DFT results

With LAK ΔSCF on r2SCAN geometries, we obtain for an In atom (neighbours O at 2.02, 2.08, 2.13, 2.14 and 2.27 Å; nearest metal Zn at 3.02 Å; 1.92 Å from the defect) at an O vacancy (charge +2; the missing O was bonded to 3 In; nearest metals In at 1.9 Å, In at 2.1 Å, In at 3.0 Å, In at 3.6 Å and In at 3.7 Å) in a-InZnO (In:Zn = 5:1) (remark: not checked against measurements; a learned potential made the glass; includes a lasting rearrangement of the glass; without the cell's charged background, about 0.2 eV higher per unit of positive charge) a ΔE<sub>B</sub>(In 3d) with respect to the pristine-film In average of -0.17 eV.
With HSE06 ΔSCF, we obtain for an In atom (bonded to 5 O at 2.08 to 2.17 Å; 5.2 Å from the defect's centre; 1.2 Å into the amorphous InGaZnO4 from the interface) at an O vacancy with added H (charge +3; 2.4 Å into the amorphous InGaZnO4 from the interface) in a stack of amorphous InGaZnO<sub>4</sub> capped with amorphous SiO<sub>2</sub> (model no. 2) (remark: atoms' shifts narrowly missed their lab check; one small model of the interface; includes a wider rearrangement of the stack; an unsure alignment; atoms move off their sites; the passivant doesn't stay bonded at the defect) an In 3d XPS peak shift toward higher binding energy from the average position inside the amorphous InGaZnO<sub>4</sub> before the defect is introduced of 0.54 eV.